Calculated properties

| Crystal | Space group | Functional | Nearest-neighbour bond length d(C–H) [Å] | Nearest-neighbour bond length d(C–N) [Å] | Nearest-neighbour bond length d(C–O) [Å] |
|---|---|---|---|---|---|
| C₃₄H₂₈N₆O₂ | P-1, triclinic | r²SCAN+rVV10 | 1.08 | 1.33 | 1.35 |